Simulation summary

| formula | symmetry | system | method | remark | result |
|---|---|---|---|---|---|
| CdHg3ZnSe5 | Imm2 | - | PET-OMAD-S (machine-learned potential) | - | Voigt–Reuss–Hill shear modulus 15.79 GPa; Young's modulus (Voigt–Reuss–Hill average) 43.07 GPa; Poisson's ratio (Voigt–Reuss–Hill average) 0.363; polycrystalline longitudinal sound velocity 3.209 km s⁻¹; polycrystalline transverse sound velocity 1.486 km s⁻¹; elastic Debye temperature θD 165.6 K |
| InGa₂BP₃Sb | Amm2, orthorhombic | - | PBEsol | - | average volume per atom 20.8 A^3/atom |
| CsSrAs | P4/nmm | - | LDA | - | theoretical band gap Eg 1.06 eV |
| Mg₄Zn₄S₅Se₃ | R3m, rhombohedral | - | optPBE-vdW | - | theoretical Eg^dir 1.828 eV |
| CaMg₂Ga₂N₄ | Cm, monoclinic | on the lattice of CaMg2Al2N4 | GW (G₀W₀@r2SCAN) | - | theoretical band gap Eg 3.24 eV |
| MgZrPd₂ | Fm3̄m, cubic | - | HSE06 | - | average volume per atom 17.3 A^3/atom |
| Li₂AlGaS₃Se | P1, triclinic | - | r2SCAN+D3(BJ)-ATM | - | static relative permittivity 7.0 |
| SrPt₄O₈ | R3̄m, rhombohedral | - | r2SCAN | - | density of electronic states g(E) within roughly 0.4 eV on either side of the Fermi level 0.668 states/eV per atom |
| HfZrZnIn | I4/mmm | - | rev-vdW-DF2 | - | density of electronic states g(E) within roughly 0.4 eV on either side of the Fermi level 0.802 states/eV per atom; alloy formation enthalpy from the P4/mmm parent compounds Zr₂ZnIn and Hf₂ZnIn -4.152 meV/atom |
| Pd₅ZnAs | P4/mmm, tetragonal | - | vdW-DF3-opt1 | - | formation energy per atom -0.38 eV/atom |
| YScIn₂N₄ | P4/mmm, tetragonal | +3.6% biaxial strain in the (001) plane | r2SCAN | without LO-TO splitting | highest Γ-point phonon frequency 554 cm⁻¹ |
| MgSnP₂ | I4̄2d, tetragonal | +1.2% uniaxial strain along [110] | r2SCAN | - | mean lateral strain ε_lat -0.364 % |
| VMoP₂ | P3̄m1, trigonal | - | MACE-MPA-0 (machine-learned potential) | - | Voigt–Reuss–Hill shear modulus 155.0 GPa; Young's modulus (Voigt–Reuss–Hill average) 379.4 GPa; C11 354.0 GPa; C12 143.0 GPa; C13 145.5 GPa; C33 511.5 GPa |
| Ba₂Zn₂SiGe | P6̄m2, hexagonal | - | PBEsol+D3 | - | average volume per atom 25.7 A^3/atom |
| BaIrNiGa | R3m, rhombohedral | - | MACE-MPA-0 (machine-learned potential) | without LO-TO splitting | highest Γ-point phonon frequency 203 cm⁻¹ |
| Re2As3P5 | P1 | - | HISS | - | theoretical band gap Eg 0.75 eV |